Formula; Symmetry; Theory; Result
SrPdZn2Si; No. 44; r2SCAN; "field gradient Vzz (Sr) 1.61 ×10²¹ V/m²; field gradient's asymmetry (Sr) 0.48; quadrupole coupling size (Sr) 11.9 MHz; highest NQR line (Sr) 1.94 MHz; field gradient Vzz (Pd) 7.29 ×10²¹ V/m²; field gradient's asymmetry (Pd) 0.84"
BaPtAl3; No. 107; r2SCAN; "width of hyperbolic range 0.00 eV; mean interband ε2 from 800 to 2500 nm 39"
Sc6BiSb5; No. 12; r2SCAN+rVV10; "interband ε2 (3 eV) 15; interband ε2 (5 eV) 7.2"
BiMgFeO5; No. 14; HSE06; "sizes of the largest moments within atomic spheres (Fe) 3.89 μB; sizes of the largest moments within atomic spheres (O) 0.16 μB"
Sr2AuGa7; No. 99; r2SCAN; "interband ε2 (3 eV) 17; interband ε2 (5 eV) 5.5"
Zn2MnWO6; No. 146; r2SCAN+U; net magnetic moment 0.00 μB/atom
pseudo-hollandite RbCr5Se8; -; r2SCAN; mean electron effective mass 1.50 m_e
La2Ir3Al9; No. 15; r2SCAN; "states at the Fermi level per eV per atom of its element (La 5d) 0.64; states at the Fermi level per eV per atom of its element (La 4f) 0.070; states at the Fermi level per eV per atom of its element (Ir 5d) 0.30; states at the Fermi level per eV per atom of its element (Al 3p) 0.24"
Li2PbZnO4; No. 10; r2SCAN; "nearest neighbours (Pb–O) 2.12 Å; nearest neighbours (Li–O) 2.15 Å; nearest neighbours (Zn–O) 2.15 Å"
Li4PbSnO6; No. 5; r2SCAN; "mean Bader basin volume (Li) 3.2 Å³; mean Bader basin volume (Pb) 13.2 Å³; mean Bader basin volume (Sn) 9.7 Å³; mean Bader basin volume (O) 14.8 Å³"
C4H4AgN3O2; No. 29; r2SCAN+rVV10; bulk modulus 27 GPa
C12H36Br2P4Tc; No. 121; r2SCAN+rVV10; density 1.78 g/cm³
Zr2MnRu; No. 123; r2SCAN; "mean Bader charge (Zr) 1.25 e; mean Bader charge (Mn) -0.69 e; mean Bader charge (Ru) -1.81 e"
Tl3NpTi2Te6; No. 12; r2SCAN+rVV10; states at the Fermi level 0.028 per eV per atom
RbSH; P21/m; r2SCAN+rVV10; "mean Bader basin volume (Rb) 29.3 Å³; mean Bader basin volume (H) 7.8 Å³; mean Bader basin volume (S) 39.0 Å³"
Mg8Ni; No. 139; r2SCAN; "mean Bader basin volume (Mg) 13.9 Å³; mean Bader basin volume (Ni) 62.2 Å³"